NaInTe2 [I4/mcm] was studied in PBEsol, where its ΔEf equals -0.6 eV per atom.
Within PBEsol, stannite-type Cu2ZnGeS4 is found to have a second-order elastic constant C13 of 71.09 GPa, a second-order elastic constant C33 of 115.6 GPa and a second-order elastic constant C44 of 50.30 GPa.